DFT results

Ru_5/θ-TaN(0001)-Ta (clean surface, Ta-terminated), minimum-energy surface-parallel geometry by PBEsol → minimum intra-cluster Ru-Ru bond length 2.70 angstrom, shortest distance to a surface Ta atom 2.48 angstrom, Q_Bader of the cluster -3.08 e, μ_spin(cluster), Hirshfeld 0.0 μB, adhesion energy relative to the free cluster frozen in its supported geometry (positive = bound) 24.95 eV
water-induced splitting of the SiF3-OB(OH)2 cluster (borosilicate glass model) at its Si-O linkage in aqueous medium, extra explicit H2O: 3, medium: pure water, mechanism: associative by ωB97M-V/SMD//B3LYP-D4 (remark: this method missed its lab check) → electronic energy of the reactant complex relative to the isolated reactants -34.4 kJ mol⁻¹, ΔE_elec of TS1 (Si-O formation) vs. separated reactants -16.5 kJ mol⁻¹, ΔE_elec of the first intermediate (adduct) vs. separated reactants -50.0 kJ mol⁻¹, electronic energy of TS2 (H transfer) relative to the separated reactants -39.4 kJ mol⁻¹, ΔEel(separated reactants → adduct IM2) -58.3 kJ mol⁻¹, ΔE(TS3, H transfer) relative to isolated reactants -29.1 kJ mol⁻¹
vacancy-compensated Co-doped Pca2₁ ZrO2, Co on 6.25% of cation sites and vacancies on 3.12% of O sites, fully relaxed at zero stress, one Zr30Co2O62 special quasirandom structure, uniform switching path that exchanges the polar and spacer layers by PBEsol (remark: the same calculation in r2SCAN+rVV10 missed its lab check; real films switch at far lower fields) → intrinsic coercive field for forward switching, from the steepest slope of the energy path 8.4 MV/cm, backward-switching intrinsic Ec, from the steepest gradient of the energy–polarization path 3.4 MV/cm
TaCl5 adsorbed on hydroxylated hexagonal La2O3(0001), with 10.0 OH per nm², coverage 0.83 per nm², intact by r2SCAN+rVV10 (remark: one of several forms of this termination; the surface is metastable, as it has a lower form; a bond of the surface opens) → shortest bond length between an Cl atom of the adsorbate and an La atom of the surface 3.07 angstrom, shortest bond length between an Ta atom of the adsorbate and an O atom of the surface 1.83 angstrom, O-H(surf)···Cl hydrogen bond length (shortest, H···Cl) 2.17 angstrom, largest-magnitude change in Ta-Cl bond length on adsorption (signed) 0.260 angstrom